{"formula": "gaseous TeMe(NHMe)", "case": "name: methyl(methylamido)tellurium", "xc": "CCSD(T)//ωB97X-D3(BJ)", "remark": "not checked against measurements; the ion is at best metastable", "electron affinity E(optimized neutral) − E(optimized anion) [eV]": 0.00, "VDE of the anion [eV]": 1.09}